- CoTe$_{2}$ (cobalt ditelluride), (010)-oriented film, about 9 Å thick: r2SCAN meta-GGA vacuum work function 4.89 eV